First-principles data

Task: estimate the PBEsol result for half-Heusler ScPdSb(110) surface (F4̄3m, cubic) (8.9 Å film).
Answer: ionisation energy 3.88 eV

Task: estimate the PBEsol result for a (100) slab of lithium metagermanate (Li₂GeO₃) (Cmc2₁, orthorhombic) (9.6 Å film).
Answer: ionisation energy 6.20 eV

Task: estimate the PBE result for hexagonal lanthanum oxide(0001) surface (P3̄m1, trigonal) (12.1 Å film).
Answer: ionisation energy 5.49 eV

Q: What does PBE+D3(BJ) give for a sheet of SnO (Pmn21) (3 layers)?
A: The ionisation energy is 4.95 eV.
In experiments on SnO (P4/nmm), the ionisation energy is 4.65 eV (film, p-type, measured in air, photoelectron spectroscopy in air).

Q: What does PBE+D3(BJ) give for Cd₂ZnTe₃(112̄0) surface (P3m1, trigonal) (6.7 Å film)?
A: The ionisation energy is 5.21 eV.

Task: estimate the WC result for the (110) surface of zinc-blende GaN (F-43m) (9.7 Å film).
Answer: ionisation energy 5.85 eV
In the lab, GaN (P63mc) shows an ionisation energy of 7.5 eV (p-type; sum of electron affinity and band gap).

Task: estimate the LDA result for Y₂ScAlO₆(112̄0) surface (P6̄m2, hexagonal) (5.3 Å film).
Answer: ionisation energy 5.17 eV

Q: What does r2SCAN give for the (100) surface of PbCaH4 (Pmn21) (7.2 Å film)?
A: The ionisation energy is 4.74 eV.

Task: estimate the PBE result for a sheet of HfTiS2Se2 (Cm) (1 layer).
Answer: ionisation energy 5.47 eV

Task: estimate the PBEsol result for the (010) surface of Si2GeN4 (P21/m) (5.9 Å film).
Answer: ionisation energy 6.23 eV

Task: estimate the PBEsol result for Si₂CGe(100) surface (Pmn2₁, orthorhombic) (6.7 Å film).
Answer: ionisation energy 4.98 eV

Task: estimate the PBE+D4 result for InGaNSb(112̄0) surface (P3m1, trigonal) (7.8 Å film).
Answer: ionisation energy 4.50 eV

Task: estimate the WC result for the (010) surface of SnGeN2 (Ima2) (11.7 Å film).
Answer: ionisation energy 4.52 eV

Q: What does WC give for SC16 gallium arsenide(110) surface (12.2 Å film)?
A: The ionisation energy is 4.53 eV.
As measured, GaAs (F-43m) has an ionisation energy of 5.4 eV (single crystal, (110) face, cleaved surface, photoelectric yield spectra).

Q: What does PBE give for a 2D form of InBiSb₂Te₆ (remark: doubtful)?
A: The ionisation energy is 5.13 eV.

Q: What does PBE give for a (110)-oriented film of indium arsenide (InAs) (about 9 Å thick, with N for the outermost As)?
A: The ionisation energy is 4.79 eV.